According to PET-MAD corrected by r2SCAN, by classical dynamics, BiCu3S3 (space group P212121) (element: Cu, temperature: 600, vacancies: 0) has a base-10 logarithm of the tracer self-diffusion coefficient of copper at 600 K with no defects introduced (value or upper bound) of -5.67 log₁₀ of cm²/s, a log₁₀ Cu-ion conductivity (or upper bound) of the defect-free crystal at 600 K from MD with a DFT-corrected potential of -0.48 S/cm and an Arrhenius activation energy of copper diffusivity in the pristine bulk crystal from MD simulations using a DFT-corrected machine-learning potential of 0.32 eV.